Computed values

Ti4Sb2N (Pbam)
functional: DFT-r2SCAN
states at Fermi level with spin-orbit coupling: 0.63 per eV per atom

tungsten molybdenum boride (W2MoB) (Cmcm, no. 63)
functional: DFT-r2SCAN
formation energy: -0.15 eV/atom

CuCdBr4 (P21/c)
functional: r²SCAN+rVV10 shifted to the HSE06 gap
refractive index at long wavelengths: 2.15
electronic permittivity: 4.61
refractive index at 589 nm: 2.54
birefringence at long wavelengths: 0.137
birefringence at 589 nm: 0.183
onset of direct absorption at 1 per μm: 2.15 eV

strontium manganese iron nitride (Sr8Mn2FeN8) (C2/m, no. 12)
functional: DFT-HSE06
computed gap of one spin: 1.48 eV